DFT results

CoFeSi (P-3m1), double counting: fixed, bands: r2scan, kelvin: 600, wavelength: 5000
functional: r2SCAN+DMFT at 600 K with a fixed double counting, paramagnetic, from the conductivity under 0.5 eV
DMFT plasma frequency from the optical conductivity below 0.5 eV: 3.37 eV

zinc-blende MgS
functional: r2SCANh
computed energy gap: 4.73 eV

Ir2Sr2Ge (Immm)
functional: r2SCAN
G-modulus: 37 GPa
Young's modulus of elasticity: 97 GPa

CdSi2O5 (Pbam)
functional: r2SCAN
magnetic moment: 0.00 Bohr magnetons per atom

CrAuTe2 (R3m)
functional: r2SCAN
density ρ: 8.01 g/cm³
energy above the lowest-energy combination of other phases: 96 meV per atom
atomisation energy per atom: 3.09 eV atom⁻¹
electronic density of states at the Fermi level N(EF): 0.26 per eV per atom

Sc2Si2O7 (P21/c)
functional: HSE06
computed minimum direct energy gap: 6.89 eV

AlFeSi (I4mm)
functional: r2SCAN
density ρ: 5.08 g/cm³
energy above the lowest-energy combination of other phases: 39 meV per atom
atomisation energy per atom: 4.54 eV atom⁻¹
electronic density of states at the Fermi level N(EF): 0.18 per eV per atom

AlPtHf (P-62m)
functional: r2SCAN
electron-phonon resistivity at 300 K: 63.0 uOhm cm